Computed values

At the CHGNet 0.3.0 (machine-learned potential) level, Zr3Mn8Si [P3m1] shows a mean atomic volume of 13.7 A^3/atom.
At the MACE-MPA-0 (machine-learned potential) level, BaSrHfNbO6 [F-43m] shows a mean atomic volume of 14.3 A^3/atom.